Q: What does r2SCAN+rVV10 give for a P-for-Se substitution (P_Se) (site 2 of 9) in a sheet of HfSn₄SSe₉ (substituted fraction x = 1/18)?
A: The substitutional energy is 2.36 eV.